Simulation summary

According to DFT-LDA, Fe2Pd3Pt3 (Fmm2) (remark: doubtful: it includes the strain energy of another functional's geometry) has an E_mix (ref. FePd3 and FePt3, both Pmmm) of -35.37 meV/atom.